Simulation summary

crystal  space group  functional  remark  mean high-frequency relative permittivity  direction-averaged n(0)
Be2Cd3S3Se2  R3m, no. 160  r2SCAN+D4  doubtful  5.803  2.409
BaMgPt2O6  Amm2, no. 38  DFT-PBEsol  doubtful  8.315  2.884